We ran SCAN+rVV10 on a neutral Zn vacancy (site 2 of 2) in MgCdZn6O8 [P3m1] (32-atom cell, from the pure elements) (remark: doubtful: it includes the strain energy of another functional's geometry) and found that its ΔE<sub>f</sub> is 6.12 eV.
When As<sub>Al</sub> (q = 0) (site 2 of 5) in monoclinic Al5 As2 Ga2 P5 [Cm, #8] (vs. pure elements, 28 atoms/cell) is calculated with MACE-MPA-0+D3(BJ) (machine-learned potential), the ΔE<sub>f</sub> is 2.36 eV.
When Ga<sub>Rh</sub> (q = 0) in hexagonal Ga1 Mg2 Rh1 [P6<sub>3</sub>/mmc, #194] (vs. pure elements, 32 atoms/cell) is calculated with rev-vdW-DF2 (remark: doubtful: it includes the strain energy of another functional's geometry), the ΔE<sub>f</sub> is 0.76 eV.
We ran HSE on a neutral Ba vacancy in Ba4Sb3 [I-43d] (28-atom cell, Ba-rich) (remark: doubtful: it includes the strain energy of another functional's geometry) and found that its ΔE<sub>f</sub> is 4.10 eV.